Computed values

non-crystalline InGaZnO4, O atom (bonded to 2 In and 2 Zn; 3.17 Å from the defect) at interstitial H (charge +1; as a hydroxyl; nearest metals Ga at 2.5 Å, In at 2.7 Å, In at 2.8 Å, Ga at 3.1 Å and In at 3.1 Å) by HSE06 on r2SCAN geometries (remark: such values missed their lab check; a learned potential made the glass) → ¹⁷O QCC (C_Q) -3.43 MHz